Simulation summary

elementary step CCHCHC(C)CHC* + * → CCHCHCC* + CHC* on Rh(211) by rev-vdW-DF2 (remark: not checked against measurements) -> ΔE of reaction with adsorbates at infinite separation -0.45 eV